A germanium-on-silicon substitution (site 2 of 3) in ZnSi3O7 in Cc (1 in 12) was studied in rev-vdW-DF2, where its calculated largest E_g near the Fermi energy equals 3.944 eV and its calculated electronic gap between occupied and empty levels equals 3.944 eV. Pd6AgAl2 in Fmmm was studied in DFT-r2SCAN, where its density of states within about 0.4 eV of the Fermi energy equals 0.336 states/eV per atom, its modulus of rigidity (Hill average) equals 45.68 GPa, its Young's modulus (Voigt–Reuss–Hill average) equals 125.4 GPa, its Poisson's ratio ν_H in the Hill approximation equals 0.372, its longitudinal sound speed in the polycrystalline material equals 4.745 km s⁻¹ and its S-wave velocity of the polycrystalline material equals 2.140 km s⁻¹. A freestanding sheet of VSnS4 in Pmn21 (1 layer) was studied in HISS, where its calculated band gap equals 0.7 eV. The (11-20) surface of CdIn4As4Se in R3m (8.6 Å film) was studied in DFT-HSE06, where its average nearest-neighbor distance equals 2.608 Å, its film thickness measured between the outermost atomic centers equals 7.082 Å and its min. internuclear distance equals 2.567 Å.